formula	symmetry	method	me* [m0]
AsGaO3	P4mm	DFT-LDA	0.31